First-principles data

| Formula | Symmetry | Case | Theory | Remark | Result |
|---|---|---|---|---|---|
| Er<sub>3</sub>CuSnS<sub>7</sub> | P6<sub>3</sub>, No. 173 | v<sub>Cu</sub> center | HSE06 hybrid DFT | 4f levels left out | transition level (1+/1−) above E<sub>v</sub> 0.52 eV; transition level (1+/1−) below E<sub>c</sub> 1.96 eV |
| Mg<sub>2</sub>Si<sub>2</sub>As<sub>3</sub>P | C2, No. 5 | v<sub>As</sub> center, at (0, 0.7, 0), Wyckoff 2a | DD-RSH-CAM | - | acceptor level (0/1−) above E<sub>v</sub> 1.10 eV; acceptor level (0/1−) below E<sub>c</sub> 0.87 eV |
| Cd<sub>2</sub>Sn<sub>2</sub>AsP<sub>3</sub> | C2, No. 5 | Sn<sub>Cd</sub> center | r2SCAN+rVV10 with HSE06 band edges | further charges may be stable | double donor level (2+/1+) above E<sub>v</sub> 0.94 eV; double donor level (2+/1+) below E<sub>c</sub> 0.02 eV; donor level (1+/0) above E<sub>v</sub> 0.96 eV; donor level (1+/0) below E<sub>c</sub> 0.01 eV |
| InAlSb<sub>2</sub> | I-42d, No. 122 | Sb<sub>Al</sub> center | HSE06 hybrid DFT | - | double donor level (2+/1+) above E<sub>v</sub> 0.55 eV; double donor level (2+/1+) below E<sub>c</sub> 0.78 eV; donor level (1+/0) above E<sub>v</sub> 0.96 eV; donor level (1+/0) below E<sub>c</sub> 0.37 eV |
| ferroelectric orthorhombic hafnia | - | Sc<sub>Hf</sub> center | r2SCAN with HSE06 band edges | - | acceptor level (0/1−) above E<sub>v</sub> 0.92 eV; acceptor level (0/1−) below E<sub>c</sub> 5.17 eV |
| Cd3BeTe4 | P-43m | interstitial Te | r2SCAN+rVV10 with HSE06 band edges | - | donor level (1+/0) above E<sub>v</sub> 0.35 eV; donor level (1+/0) below E<sub>c</sub> 1.75 eV; transition level (0/2−) above E<sub>v</sub> 1.58 eV; transition level (0/2−) below E<sub>c</sub> 0.51 eV |
| dolomite calcium magnesium carbonate | R-3, No. 148 | Cl<sub>O</sub> center | HSE06 hybrid DFT | - | donor level (1+/0) above E<sub>v</sub> 4.47 eV; donor level (1+/0) below E<sub>c</sub> 2.74 eV; acceptor level (0/1−) above E<sub>v</sub> 4.64 eV; acceptor level (0/1−) below E<sub>c</sub> 2.57 eV |
| ilmenite-type ZnSnO3 | R-3 | Zn vacancy | r2SCAN with HSE06 band edges | - | transition level (4+/3+) above E<sub>v</sub> 0.13 eV; transition level (4+/3+) below E<sub>c</sub> 3.22 eV; triple donor level (3+/2+) above E<sub>v</sub> 0.77 eV; triple donor level (3+/2+) below E<sub>c</sub> 2.59 eV; double acceptor level (1−/2−) above E<sub>v</sub> 1.42 eV; double acceptor level (1−/2−) below E<sub>c</sub> 1.94 eV |
| Ba<sub>2</sub>MgAs<sub>2</sub> | Cmc2<sub>1</sub>, No. 36 | K<sub>Ba</sub> center, at (0, 0.2, 0.33), Wyckoff 4a | HSE06 hybrid DFT | - | acceptor level (0/1−) above E<sub>v</sub> 0.03 eV; acceptor level (0/1−) below E<sub>c</sub> 1.43 eV |
| CaZrV<sub>2</sub>O<sub>8</sub> | I-4m2, No. 119 | Ca<sub>Zr</sub> center | HSE06 hybrid DFT | further charges may be stable | double acceptor level (1−/2−) above E<sub>v</sub> 0.86 eV; double acceptor level (1−/2−) below E<sub>c</sub> 3.12 eV |
| Ag<sub>2</sub>SnTeS<sub>2</sub> | Imm2, No. 44 | v<sub>Ag</sub> center | r2SCAN+rVV10 with HSE06 band edges | - | acceptor level (0/1−) above E<sub>v</sub> 0.04 eV; acceptor level (0/1−) below E<sub>c</sub> 0.90 eV |
| Al2CS | I-42d | Mg on Al's site | r2SCAN with HSE06 band edges | - | acceptor level (0/1−) above E<sub>v</sub> 1.10 eV; acceptor level (0/1−) below E<sub>c</sub> 1.43 eV |
| Al11O15N | P1 | N vacancy | r2SCAN with HSE06 band edges | further charges may be stable | acceptor level (0/1−) above E<sub>v</sub> 5.88 eV; acceptor level (0/1−) below E<sub>c</sub> 0.08 eV |
| strontium gallium tantalate (Sr<sub>2</sub>GaTaO<sub>6</sub>) | I4/m, No. 87 | v<sub>Ta</sub> center | DD-RSH-CAM | - | triple donor level (3+/2+) above E<sub>v</sub> 1.64 eV; triple donor level (3+/2+) below E<sub>c</sub> 5.34 eV; transition level (1−/5−) above E<sub>v</sub> 2.81 eV; transition level (1−/5−) below E<sub>c</sub> 4.17 eV |
| Mg<sub>2</sub>CdZnS<sub>4</sub> | I-42m, No. 121 | v<sub>Zn</sub> center | DD-RSH-CAM | further charges may be stable | transition level (4+/3+) above E<sub>v</sub> 0.49 eV; transition level (4+/3+) below E<sub>c</sub> 3.81 eV; triple donor level (3+/2+) above E<sub>v</sub> 0.50 eV; triple donor level (3+/2+) below E<sub>c</sub> 3.80 eV; transition level (2+/0) above E<sub>v</sub> 1.44 eV; transition level (2+/0) below E<sub>c</sub> 2.87 eV |
| BiSnSbO<sub>6</sub> | P-31c, No. 163 | Sn<sub>Sb</sub> center | HSE06 hybrid DFT | further charges may be stable | acceptor level (0/1−) above E<sub>v</sub> 0.02 eV; acceptor level (0/1−) below E<sub>c</sub> 3.43 eV |
| Al<sub>4</sub>SiO<sub>8</sub> | C2/m, No. 12 | Mg<sub>Al</sub> center, 4i site at (0.24, 0, 0.64) | HSE06 hybrid DFT | further charges may be stable | acceptor level (0/1−) above E<sub>v</sub> 0.77 eV; acceptor level (0/1−) below E<sub>c</sub> 5.86 eV |
| β-gallium(II) sulfide | - | Cl<sub>S</sub> center | r2SCAN+rVV10 with HSE06 band edges | - | donor level (1+/0) above E<sub>v</sub> 1.63 eV; donor level (1+/0) below E<sub>c</sub> 0.70 eV; acceptor level (0/1−) above E<sub>v</sub> 1.76 eV; acceptor level (0/1−) below E<sub>c</sub> 0.57 eV |
| Tl<sub>2</sub>(IO<sub>3</sub>)<sub>3</sub> | P-1, No. 2 | N<sub>O</sub> center, 2i site at (0.47, 0.62, 0.81) | HSE06 hybrid DFT | further charges may be stable | triple donor level (3+/2+) above E<sub>v</sub> 0.48 eV; triple donor level (3+/2+) below E<sub>c</sub> 2.48 eV; transition level (2+/0) above E<sub>v</sub> 1.76 eV; transition level (2+/0) below E<sub>c</sub> 1.20 eV; acceptor level (0/1−) above E<sub>v</sub> 1.85 eV; acceptor level (0/1−) below E<sub>c</sub> 1.11 eV |
| MgCd<sub>3</sub>Te<sub>4</sub> | I-42m, No. 121 | Al<sub>Mg</sub> center | HSE06 hybrid DFT | - | donor level (1+/0) above E<sub>v</sub> 1.99 eV; donor level (1+/0) below E<sub>c</sub> 0.02 eV |
| MgCdO2 | Cm | Al on Mg's site, site 2a at 0.26 0 0.76 | HSE06 hybrid DFT | - | donor level (1+/0) above E<sub>v</sub> 2.36 eV; donor level (1+/0) below E<sub>c</sub> 0.06 eV |
| Sc<sub>4</sub>C<sub>3</sub> | I-43d, No. 220 | Li<sub>i</sub> center | HSE06 hybrid DFT | - | donor level (1+/0) above E<sub>v</sub> 1.01 eV; donor level (1+/0) below E<sub>c</sub> 0.00 eV |
| hafnium titanate (HfTiO<sub>4</sub>) | P2/c, No. 13 | Ti<sub>Hf</sub> center | HSE06 hybrid DFT | - | acceptor level (0/1−) above E<sub>v</sub> 3.29 eV; acceptor level (0/1−) below E<sub>c</sub> 1.54 eV |
| SnB4O7 | Pmn21 | Sn vacancy | r2SCAN with HSE06 band edges | further charges may be stable | double acceptor level (1−/2−) above E<sub>v</sub> 1.23 eV; double acceptor level (1−/2−) below E<sub>c</sub> 3.57 eV |